Computed values

Task: estimate the a collision-limit estimate on PBE0-D3(BJ) result for the gas-phase reaction SbCl3(SMe2) → SbCl3 + Me2S (remark: not checked against measurements).
Answer: log10 of an upper bound on the high-pressure rate constant in s⁻¹ at 200 °C 12.7

Q: What does ωB97X-D3(BJ) give for gaseous BH3(CO)⁻ (doublet, anion of: carbonyltrihydridoboron)?
A: The net atomic charge of boron in the Hirshfeld scheme is -0.20 e, the lowest Hirshfeld partial charge on any H atom is -0.14 e, the most positive stockholder (Hirshfeld) charge of any H atom is -0.13 e, the charge on the carbonyl ligand from Hirshfeld population analysis is -0.41 e, the B Hirshfeld spin population is 0.14 and the minimum H atomic spin population (Hirshfeld) is 0.00.

Q: What does r2SCAN give for an O atom (bonded to 2 In and 2 Zn; 3.88 Å from the defect) at interstitial H (charge +1; as a hydroxyl; nearest metals Ga at 2.3 Å, In at 2.5 Å, In at 2.8 Å, In at 3.1 Å and Zn at 3.2 Å) in a-InGaZnO4 (cooling rate 3 K/ps) (remark: not checked against measurements; a learned potential made the glass; without the cell's charged background, about 0.2 eV higher per unit of positive charge; with the core hole its sign may differ)?
A: The initial-state oxygen 1s core-electron binding energy minus its mean value in the film without defects is 0.41 eV and the O 1s binding energy shift in the initial-state approximation, relative to the same atom without the defect is 0.04 eV.

Task: estimate the LDA result for wurtzite GaN doped with 33.3% Sc on the cation sites (zero stress, one Ga32Sc16N48 special quasirandom structure (SQS)) (remark: not checked against measurements).
Answer: longitudinal sound velocity v33^D 7.02 km s⁻¹